Simulation summary

rev-vdW-DF2 gives CoTeBr (P3m1) (on the lattice of RhTeBr) a Voigt–Reuss–Hill shear modulus of 14.88 GPa, a VRH-averaged elastic modulus E of 35.94 GPa, an elastic stiffness c11 of 86.03 GPa, an elastic stiffness c12 of 21.42 GPa and an elastic stiffness c13 of 6.68 GPa. r²SCAN predicts that HfZrTaO6 (I4mm) has a unit-cell parameter a of 3.573 Å, a lattice parameter c of 14.99 Å, a mass density of 9.487 g/cm^3 and a mean nearest-neighbor separation of 2.164 Å. r²SCAN gives In2Ga2SnO8 (C2/m) an atomic volume of 12.2 A^3/atom. PBEsol gives Ba2NiAs2 (I4/mmm) a formation energy of -0.57 eV atom⁻¹.